Formula  Symmetry  Case  Method  Result
Li2KP2  #139  -  r2SCAN  formation energy -0.60 eV per atom
antiperovskite InTb3N  -  -  PBEsol, quasi-harmonic to first order  linear thermal expansivity α averaged from 300 K to 1000 K using the PBEsol functional 9.1 10⁻⁶/K; mean linear thermal expansivity at room temperature calculated with the PBEsol functional 8.4 10⁻⁶/K; thermodynamic Gruneisen parameter γth from PBEsol at room temperature 1.34; PBEsol temperature derivative of pressure at constant volume at room temperature 2.37 MPa/K
half-Heusler CoTiAs  -  -  r2SCAN, under hydrostatic pressure  hydrostatic bulk modulus 177 GPa
vanadium monoxide  #59  -  a learned potential, Reuss's bound at 300 K, on a structure that the potential relaxed and DFT didn't  KR (300 K, MLIP) 172.9 GPa
Ir2BaSi2  #139  wavelength: 633, thickness: 10  r2SCAN  lowest of the three principal plasma energies 2.89 eV; ratio of the second-largest to the largest principal plasma energy 0.69; R(633 nm) 50 %; quasi-static Q_LSPR (−ε1/ε2) at 633 nm 0.00; lightness in CIE L*a*b* colour space 71; CIE a* 6
RhRa2H4  #139  -  PBEsol  total magnetic moment per atom 0.00 μB per atom
NbTaSe2Cl2  #31  -  optB86b-vdW  crystallographic density Dx 6.68 g cm⁻³; energy relative to competing phases 26 meV atom⁻¹
AgCuNa4Sb2  #12  -  r2SCAN+rVV10  formation energy -0.39 eV per atom